According to r²SCAN+rVV10, lutetium-site calcium in LuCuIn [#157] (1 out of 9) (remark: doubtful: it includes the strain energy of another functional's geometry) has a substitution energy of 0.54 eV.
At the HSE06 hybrid DFT level, Ba2AgSbO6 [I4/m] shows a ΔH$_{f}$ of -1.67 eV per atom.